First-principles data

Formula, Space group, Case, Functional, Result
TiO₂, #180, -, rigid-ion Morse (force field), lowest optical-branch frequency at the BZ center (negative for an imaginary mode) 25.53 1/cm
HgNi₄Fe₃, #47, "biaxial ε∥ = +1.6%, (001) plane", WC, net spin moment 1.28 μB/atom